Simulation summary

Task: estimate the r²SCAN + transition-state theory with r²SCAN vibrations result for tetragonal Al3V (space group I4/mmm, No. 139) (tI8 (D0_22) structure, exact stoichiometry) (remark: this method missed its lab check on diffusion in compounds; a lower path may exist).
Answer: Ea of Al net-transport diffusivity (not tracer) at 300 °C, ∥ c 3.22 eV, log10 of the mass-transport (non-tracer) diffusion coefficient of Al along the c axis in cm²/s at 100 °C -44.1, log10 of the mass-transport (non-tracer) diffusion coefficient of Al along the c axis in cm²/s at 300 °C -28.9, log10 of the mass-transport (non-tracer) diffusion coefficient of Al along the c axis in cm²/s at 400 °C -24.7, Arrhenius pre-exponential term for net Al transport diffusivity along [001], not tracer diffusivity 0.2 cm²/s and activation volume of the non-tracer, net-transport diffusivity of Al in the [001] direction 1.15 atomic volumes

Task: estimate the one-shot HSE06 on r²SCAN+rVV10 orbitals and geometries result for an isolated slab with 8 metal-atom layers built from bulk ferroelectric Pca21 HfO2 in the (101) orientation (top and bottom surfaces each losing 3 O per 36 Å² cell and gaining 2 F per O lost, polar direction c) (remark: not checked against measurements; it may have no barrier to the lower form; only metastable).
Answer: change in ionization potential relative to the bare film (from the bulk VBM, averaged over both surfaces) 2.90 eV

Task: estimate the harmonic transition-state theory on r²SCAN+rVV10//rev-vdW-DF2 result for the reaction CH2C* → CHC* + H* on Ru(0001) (remark: the same calculation in rev-vdW-DF2 missed its lab check on barriers).
Answer: log10(k1/s⁻¹), forward step, T = 200 °C 6.7, log10(k1/s⁻¹), forward step, T = 300 °C 7.8, log10(k1/s⁻¹), forward step, T = 400 °C 8.7 and log10 of the reverse rate constant in s⁻¹ at 300 °C, per site at unit coverages 5.1

Task: estimate the LAK result for interstitial H in a stack of amorphous Al2O3 between W(110) electrodes with 6.2 more O per nm² (8.6 Å from the electrode's outermost atomic layer at interface 1, in the amorphous Al2O3, 8.8×10¹³ cm⁻²) (remark: one site in one model; unstable Bader basins).
Answer: defect-to-electrode electron transfer (Bader charge analysis) -0.50 and qB(H), the net Bader charge -0.78 e

Q: What does r²SCAN+rVV10 give for monoclinic (P21/c) ZrO2 with Al on 6.25% and Ge on 3.12% of cation sites and compensating vacancies on 1.56% of O sites (fully relaxed, single Zr29Al2GeO63 SQS)?
A: The calculated density is 5.666 g/cm3 and the effective polar phonon wavenumber is 346 cm⁻¹.

Q: What does PBE0-D3(BJ)//ωB97X-D3(BJ) give for the gas-phase ion-pair formation e⁻ + PtI4 → PtI3⁺ (rearranged) + I⁻ + e⁻ (remark: not checked against measurements; a ground state's spin is unsure)?
A: The minimum energy thermochemically required for the reaction at 0 K is 6.96 eV.

Q: What does r²SCAN on HSE06 geometries give for a Si vacancy (VSi) in hafnon (HfSiO4) (charge -2, spin 1, about C2 symmetry, nucleus: O with 2 Hf at 2.05 to 2.13 Å and 1 O at 2.22 Å, with the most spin, mean of 2 alike) (remark: this charge is never the stable one; in a test radical the isotropic part was over 25% off the all-electron value)?
A: The ¹⁷O hyperfine coupling (Axx + Ayy + Azz)/3 is -57.8 MHz and the ¹⁷O dipolar hyperfine coupling T (A∥ = a_iso + 2T) is -63.1 MHz.

Task: estimate the rev-vdW-DF2//r²SCAN+rVV10 result for dicarbonyl(methylcyclopentadienyl)(nitrosyl)molybdenum adsorbed on a full inhibitor layer of acetylacetone (enol) (bound by Hacac → C5H7O2* + ½ H2; 2.7 per nm²), less one molecule per cell, on bare W(110) slab (1.48 nm² periodic slab model) (remark: not checked against measurements; the adsorbed molecule has taken so much charge that it has all but reacted).
Answer: molecular ΔE_ads (negative for binding) -5.83 eV

Q: What does RPBE ΔSCF on r²SCAN+rVV10 geometries give for a surface Si atom (bonded to 4 Ni and Si, and to C of the adsorbate; 0.1 Å above the adsorbate-free surface's top heavy atom) beside intact adsorbed CO2 on pristine (010) facet of Pnma NiSi (smallest lattice constant b) (surface coverage 0.89 nm⁻²) (remark: its lab check passed, but had no case like this; the thin slab distorts; the surface is metastable, as it has a lower form)?
A: The silicon 2p3/2 electron binding energy below the Fermi level after calibration against a single experimental peak is 99.30 eV and the Si 2p3/2 binding energy shift relative to the substrate peak is -0.38 eV.

Task: estimate the harmonic transition-state theory on RPBE//rev-vdW-DF2 result for the reaction CH2CCHC* + O* → CHCCHC* + OH* on Rh(111).
Answer: 200 °C forward rate constant per site at unit coverages, log10(k/s⁻¹) -2.1, 300 °C forward rate constant per site at unit coverages, log10(k/s⁻¹) 0.6, 400 °C forward rate constant per site at unit coverages, log10(k/s⁻¹) 2.5 and log10 of the reverse rate constant in s⁻¹ at 300 °C, per site at unit coverages 3.3

Task: estimate the rev-vdW-DF2 result for the reaction Rh(C2H4)2(Cp)* + H* → Rh(C2H4)2* + CpH* on Al/Rh-terminated RhAl(110) (remark: this method puts whole depositions too far uphill).
Answer: reaction energy with each species adsorbed separately -1.57 eV

Q: What does r²SCAN on r²SCAN+rVV10 geometries give for an O atom (bonded to O and 3 Mg of the surface) of reacted atomic O (turned into HO2 (with OH from the slab, on Mg)) on hydroxylated MgO(111), with 13.1 bridging OH per nm² (coverage 1.09 per nm²) (remark: other products may be lower; less sure, as electrons probably drifted into a level that the hole pulls down)?
A: The atoms-in-molecules (AIM) charge on O with the core vacancy present and its charge counted is -0.43 e and the screening electrons gained by the adsorbate with the core hole (Bader count, which overstates charge transfer) is 0.62.